DFT results

TlPaO3 (Pm-3m) by r²SCANh => average volume per atom 17 Å³/atom
Nb2VO3 (P4/mmm, #123) by r²SCAN+U => average volume per atom 12 Å³/atom
BiSbF6 (Pmn21, #31) by r2SCAN => average volume per atom 15 Å³/atom
CsSn2GeSb3 (Pnma) by HSE06 => average volume per atom 37 Å³/atom